Simulation summary

Q: What does HSE give for Nb replacing Zr paired with Sr replacing Zr in monoclinic ZrO₂ (charge -2, spin 1/2, about C1 symmetry, nucleus: Nb with 7 O at 1.94 to 2.29 Å, part of the defect and with the most spin) (remark: transition-metal guests' couplings missed their lab check; much of the isotropic part may be the PAW potential's error; the PAW potential put a test molecule's isotropic part far off; the orbital term is left out, and may be large)?
A: The ⁹³Nb isotropic hyperfine coupling constant is -257 MHz.